bixbyite In2O3, zinc on the indium site neighboring nitrogen on the oxygen site (Zn_In–N_O), charge -1, spin 1/2, on the In site with 6 O at a mean 2.19 Å, about C1 symmetry, nucleus: In with 5 O at 2.15 to 2.28 Å and 1 N at 2.16 Å, 2.16 Å from the atom with the most spin by DD-PBE0 on HSE06 geometries (remark: the isotropic part lacks core polarization) → indium-115 isotropic HFC constant -188 MHz, anisotropic ¹¹⁵In hyperfine interaction constant b (A∥ = a + 2b) -3.68 MHz